Calculated properties

- Al₀.₃₄Zn₀.₂₉Si₀.₂Ge₀.₁₇O₁.₅₄ glass: r2SCAN meta-GGA (remark: a learned potential made the glass) dielectric constant κ (static) 9.17
- Zn₀.₆₅Ga₀.₃₅O₁.₁₇₅ glass: r2SCAN meta-GGA (remark: a learned potential made the glass) dielectric constant κ (static) 12.5
- Ti₀.₈₂Nb₀.₁₈O₂.₀₉ glass: r2SCAN meta-GGA (remark: a learned potential made the glass) dielectric constant κ (static) 33.6
- Sn₀.₄Zn₀.₃₉Si₀.₂₁O₁.₆₁ glass: r2SCAN meta-GGA (remark: a learned potential made the glass) dielectric constant κ (static) 12.0
- Al₀.₅₄Y₀.₂₄Si₀.₁₇B₀.₀₅O₁.₅₈₅ glass: r2SCAN meta-GGA (remark: a learned potential made the glass) dielectric constant κ (static) 9.82
- amorphous B64Al14Mg13Si9 oxide: r2SCAN meta-GGA (remark: a learned potential made the glass) dielectric constant κ (static) 4.71
- SiAlOxNy glass (Si:Al = 71:29, O:N = 61:39): r2SCAN meta-GGA (remark: a learned potential made the glass) dielectric constant κ (static) 6.80
- Si₀.₅₈Al₀.₃₃Ca₀.₀₉O₁.₇₄₅ glass: r2SCAN meta-GGA (remark: a learned potential made the glass) dielectric constant κ (static) 5.88
- Zr₀.₅₃Nb₀.₄₇O₂.₂₃₅ glass: r2SCAN meta-GGA (remark: a learned potential made the glass) dielectric constant κ (static) 26.0
- In₀.₅₆Sn₀.₂Mg₀.₁₉Si₀.₀₅O₁.₅₃ glass: r2SCAN meta-GGA (remark: a learned potential made the glass) dielectric constant κ (static) 14.8
- HfAlOxNy glass (Hf:Al = 59:41, O:N = 75:25): r2SCAN meta-GGA (remark: a learned potential made the glass) dielectric constant κ (static) 15.7
- a-Al0.79Ba0.21Ox: r2SCAN meta-GGA (remark: a learned potential made the glass) dielectric constant κ (static) 9.34
- Hf₀.₅Sr₀.₃₅Al₀.₁₅O₁.₅₇₅ glass: r2SCAN meta-GGA (remark: a learned potential made the glass) dielectric constant κ (static) 14.7
- Ge₃₃Se₆₇ glass: r2SCAN meta-GGA (remark: a learned potential made the glass) dielectric constant κ (static) 8.45
- Hf₀.₆Al₀.₂₆La₀.₁₄O₁.₈ glass: r2SCAN meta-GGA (remark: a learned potential made the glass) dielectric constant κ (static) 17.4
- Ta₀.₅₄Hf₀.₄₆O₂.₂₇ glass: r2SCAN meta-GGA (remark: a learned potential made the glass) dielectric constant κ (static) 18.8